| compound | symmetry | case | method | work function [eV] |
|---|---|---|---|---|
| Hf4AuS8(001) surface | #216 | 15.6 Å thick film | WC | 4.67 |